Simulation summary

Calculations on O interstitial near the amorphous HfO₂/amorphous In₂O₃ interface (3.1 Å inside a-HfO₂ from interface 1, Hf coordination number 3 (q = 0) and 3 (q = -2)) with HSE06 (remark: one site in one model; its depth differs with its charge; this method missed its lab check) yield an isotropic part of the 17O hyperfine tensor at the atom with the largest spin, charge state -1 of -65.5 MHz.
With r²SCAN+rVV10, we obtain for the band of the O-H stretch of hydrogen-bonded OH bonded to Si (2 modes per cell) at the reacting site before the step Hf-O-H* + SiH(NMe2)3 → Hf-O-SiH(NMe2)2* + HNMe2 (earlier: HfCl4 binds at O-H and loses Cl as HCl, then H2O replaces the grafted group's Cl with OH, releasing HCl (three times)) on (101) surface of α-cristobalite SiO₂ with 4.9 Q³ silanols/nm² (1.6 nm² per periodic cell) (remark: not checked against measurements) an absolute IR intensity A per cell (E-field perpendicular to the surface) of 440 km/mol.
With ωB97X-D3(BJ), we obtain for gaseous La(SiMe3)Cl2 (name: dichloro(trimethylsilyl)lanthanum) a vibrational zero-point energy of 3.074 eV.
With ωB97M-V/SMD//B3LYP-D4, we obtain for the cleavage of the B–O bond in the borosilicate glass model cluster B(OH)₂–OSi(OH)₃ by aqueous H₃PO₄ in the presence of H₃O⁺ (3 more waters included explicitly, 1 mol dm⁻³ etchant with its components already associated, proceeds associatively) (remark: this method missed its lab check; the change with temperature is unreliable) a ΔG‡(80 °C, largest rise from reactants or any earlier minimum) of 75.5 kJ mol⁻¹, a log10 of the Eyring rate constant per bond (s⁻¹) at 80 °C and 1 M preassociated etchant of 1.7, a ΔG‡(160 °C, largest rise from reactants or any earlier minimum) of 93.4 kJ mol⁻¹ and a log10 of the Eyring rate constant per bond (s⁻¹) at 160 °C and 1 M preassociated etchant of 1.7.
Calculations on the reaction Ca(C2H5)* + F* + C2H6(g) → Ca(C2H5)2* + HF(g) at a top Ca atom (originally bonded to 7 F) on (111) surface of CaF₂ (1.52 nm² slab cell) with HSE06-D3(BJ)//r²SCAN+rVV10 (remark: not checked against measurements) yield a reaction energy for uptake of the ligand of 3.19 eV.
With r²SCAN-D4/SMD//B3LYP-D4, we obtain for the cleavage of the Si–O bond in the borosilicate glass model cluster Si(OH)₃–OB(OH)₂ by aqueous H₃PO₄ in the presence of H₃O⁺ (3 more waters included explicitly, 1 mol dm⁻³ etchant with its components already associated, proceeds associatively) (remark: this method missed its lab check) a relative Gibbs energy of the post-reaction complex (25 °C, separated reactants as zero) of 18.9 kJ mol⁻¹.
Calculations on the reaction Zr(CH3O)(MeCp)2* → Zr(MeCp)2* + CH3O* on Si-terminated ZrSi2(021) (axes c < a < b) with harmonic transition-state theory on RPBE//rev-vdW-DF2 (remark: the barrier may be far too high, as the top wasn't joined to the reactant; no saddle, as the path falls straight to the products) yield a log10 kf(200 °C) in s⁻¹ of 1.6, a log10 kf(300 °C) in s⁻¹ of 3.5, a log10 kf(400 °C) in s⁻¹ of 4.9 and a lg(k_rev/s⁻¹) at 300 °C, site-normalised, unit coverages of -2.5.
Calculations on the reaction Si3H8* → SiH3SiHSiH3* + H* on Si-terminated CoSi2(111) precovered with 4.0 (Cp) per nm² (1.49 nm² cell) with RPBE//rev-vdW-DF2 (remark: the layer has a lower arrangement that the search missed; the barrier may be too high, as the path starts above the reactants' lowest state; the reactant is unbound in this method, so this means little) yield an energy barrier for the surface reaction from the adsorbed initial state of 2.08 eV.
With LAK with a full core hole on r²SCAN geometries, we obtain for an O atom (of a hydroxyl; neighbours In at 2.25 Å (which has 5 O), In at 2.27 Å (5 O), In at 2.51 Å (7 O); H at 0.979 Å; 0.98 Å from the defect) at interstitial H (charge +1; as a hydroxyl; nearest metals Zn at 2.5 Å, In at 2.5 Å, In at 2.8 Å, In at 2.9 Å and Ga at 2.9 Å) in amorphous InGaZnO_x (In/Ga/Zn molar ratio 3/1/2) (broadening of 1 eV, energy axis shifted so the ZnO peak matches experiment) (remark: not checked against measurements; a learned potential made the glass) a σ_peak (O K-edge absorption, 1st of 2 peaks) of 1.12 Mb and an O K-edge absorption cross section at the 2nd of 2 peaks of 1.00 Mb.
With HSE06-D3(BJ)//r²SCAN+rVV10, we obtain for the etch step *InCl + HCl(g) → *InCl-Cl + H (on 1 P), where Cl is shared with In (HCl splitting its H-Cl bond; once the site has reacted with 1 HCl) on (110)-oriented InP with a clean surface (1.47 nm² slab cell) (remark: not checked against measurements; a higher saddle may lie on the way; the product is barely a minimum; the saddle covers only a later part of the step; the saddle covers only part of the step) an Ea,rev of -0.02 eV.
Calculations on the reaction Ru(acac)3* → Ru(CH3C(O)CHC(CH2)O)(acac)2* + H* on Ru(10-15) precovered with 4.1 CH3 per nm² (1.69 nm² cell, acac: acetylacetonate) with optB88-vdW//rev-vdW-DF2 (remark: the same calculation in rev-vdW-DF2 missed its lab check on clean surfaces' barriers) yield an energy barrier for the surface reaction from the adsorbed initial state of 0.95 eV and a transition-state energy relative to that on the clean surface, both referenced to the gas phase of 2.68 eV.
With rev-vdW-DF2, we obtain for CH₂CCHCCH adsorbed on the Ir(100) surface a ΔZPE_ads of 0.08 eV, a q_ads (Bader) of -0.55 e, a work-function difference between the surface with and without the adsorbate, one adsorbate per 1.19 nm² of -0.72 eV and an ω_max of the adsorbate (harmonic) of 3077 cm-1.
Calculations on a free-standing (111) film of 5 cation layers cut from monoclinic (P21/c) Hf0.5Zr0.5O2 (Hf and Zr in alternate planes, with 1 × (3 O replaced by 2 N) on each face per 49 Å² cell) with r²SCAN+rVV10 (remark: not checked against measurements) yield an average M–O_4c bond length at the lower-vacuum-level surface of 2.22 Å and an average Bader charge of O bonded to 4 cations at the surface with the lower vacuum level of -1.37 e.
Calculations on the gas-phase ligand exchange Ti(N(CH3)2)3Cp + AlCl3 → Ti(N(CH3)2)2CpCl + Al(N(CH3)2)Cl2 with r²SCAN-D4//ωB97X-D3(BJ) (remark: not checked against measurements; the saddle lies below the separated products) yield a ΔH‡ (298 K, singlet path, vs. separated reactants) of -124.2 kJ mol⁻¹.
With HSE06 ΔSCF on r²SCAN+rVV10 geometries, we obtain for a surface O atom (bonded to 2 Hf, and to Al of the adsorbate; 0.7 Å below the adsorbate-free surface's top heavy atom) beside the adsorbed product of the step O-H* + O-AlMe(OiPr)* → (O)2Al(OiPr)* + CH4 (earlier: AlMe2(OiPr) monomer binds at O-H and loses Me as CH4) on hydroxylated monoclinic HfO₂(1̄11) surface (2.3 terminal OH/nm², 2.3 bridging OH/nm²) (adsorbed at an areal density of 0.76/nm²) (remark: its lab check passed, but had no case like this; the product may have lower forms) an O 1s core-level binding energy (CLBE, from the surface's pre-adsorption vacuum level, aligned to one measured peak) of 535.10 eV and an O 1s core-level shift with respect to the substrate line of -0.10 eV.
With LAK on r²SCAN geometries, we obtain for a Ga atom (bonded to 4 O; 3.93 Å from the defect) at an O vacancy with one H 4.1 Å away (charge -1; as H on metal; the missing O was bonded to 2 Ga and 1 Zn; the metals nearest to the vacant site are Zn at 1.3 Å, Ga at 1.4 Å, Ga at 2.5 Å, Ga at 3.3 Å and Ga at 3.7 Å) in amorphous Ga-Zn mixed oxide with a molar Ga-to-Zn ratio of 2:1 (remark: such values missed their lab check; a learned potential made the glass; metals trap two of the electrons; includes a lasting rearrangement of the glass) a ⁷¹Ga NMR quadrupolar coupling parameter C_Q of -10.5 MHz.
With r²SCAN+rVV10 on rescaled rev-vdW-DF2 geometries, we obtain for in-diffusion of B at Si/Ti-terminated C54-TiSi₂(131) (axes a < b < c, 1.4 B atoms/nm², from its most stable site up to 2.15 Å deep to that 2.15 to 4.3 Å deep) (remark: not checked against measurements; the saddle leads to a state with a displaced host atom) an overall activation barrier Ea (not ZPE-corrected) of 1.25 eV.
Calculations on a Ge dangling bond backed by two Si and one Ge near the interface of SiO₂ on relaxed Si₀.₇₅Ge₀.₂₅(001) (1.4 Å into the Si0.75Ge0.25 from interface 1, total charge 0, reaction: Ge• + HF → Ge-F + H) with HISS + transition-state theory with a kT/h prefactor (remark: one path at one site in one model; the released atom ends up bonded, not free; not checked against measurements) yield a lg(kf/s⁻¹), ZPE-corrected, at 125 °C of -9.6, a lg(kf/s⁻¹), ZPE-corrected, at 400 °C of -0.2, a log10 kr (s⁻¹, ZPE-corrected, T = 125 °C) of -2.2 and a log10 kr (s⁻¹, ZPE-corrected, T = 400 °C) of 4.2.
With RPBE on r²SCAN+rVV10 geometries, we obtain for a zero-bias junction of w-Ga₀.₆₇Sc₀.₃₃N(0001) with C-terminated TaC(111) on both sides (8-cation-layer film, minority cations ordered in zigzag chains, NaCl-type TaC electrodes strained to the film's lattice, monodomain, sharp interfaces) (remark: the same calculation in r2SCAN+rVV10 missed its lab check; includes any change in the interface's bonding) a ferroelectric modulation of the electron barrier height (polarisation away from minus towards the electrode) of -0.30 eV.
With optB88-vdW//rev-vdW-DF2, we obtain for CH₃OH adsorbed on the Mo(321) surface precovered with 3.0 × 10^14 (CH₃)₃CN/cm² (slab cell with a surface area of 1.67 nm²) (remark: the same calculation in rev-vdW-DF2 missed its lab check on clean surfaces; the layer has a lower arrangement that the search missed; the search may have missed a lower arrangement of the layer; the clean surface's cell may differ in width) an adsorption energy difference from the bare surface (positive if weaker) of 0.10 eV.
With LAK on r²SCAN geometries, we obtain for an O atom (bonded to 1 In and 3 Zn; 2.74 Å from the defect) at an O vacancy holding one H (charge -1; as H on metal; the missing O was bonded to 4 Zn; nearest metals Zn at 1.8 Å, Zn at 1.8 Å, Zn at 2.0 Å, Zn at 2.1 Å and Zn at 2.9 Å) in amorphous In-Zn mixed oxide with a molar In-to-Zn ratio of 1:2 (remark: such values missed their lab check; a learned potential made the glass; it may ionize in a larger cell; metals trap two of the electrons, and in HSE06 such forms are almost never as stable as charge +1) a ¹⁷O C_Q of 1.31 MHz.
Calculations on cleavage along the (112̄0) plane of scandium in P6₃/mmc with r2SCAN (remark: this method missed its lab check; a lower, probably false magnetic state was set aside; leaves out plastic flow and lattice trapping) yield a Griffith K_Ic for the least tough crack-front direction of 0.458 MPa m^0.5 and a mode I critical stress intensity factor from the Griffith criterion, maximized over crack-front directions of 0.463 MPa m^0.5.
Calculations on an S atom (bonded to H and C, and to Si of the surface) of intact adsorbed EtSH on bare (101̄0)-oriented β-Si₃N₄ surface (adsorbed at an areal density of 0.76/nm²) with r²SCAN on r²SCAN+rVV10 geometries yield a ground-state Bader charge of S of -0.19 e, a q_Bader(S) with the core hole (hole charge included) of -0.16 e and a Bader electrons gained by the adsorbate upon core-hole creation (overestimates the charge transfer) of 0.22.
Calculations on the reaction Al(CH3)3Cl* + TiCl3* → Al(CH3)2Cl* + Ti(CH3)Cl3* on Al-terminated Al3Ti(110) with harmonic transition-state theory on r²SCAN+rVV10//rev-vdW-DF2 (remark: the same calculation in rev-vdW-DF2 missed its lab check on barriers; an adsorbate has partly split; the path's real top is probably higher; only an estimate, as no saddle converged) yield a lg(k_rev/s⁻¹) at 300 °C, site-normalised, unit coverages of 7.4.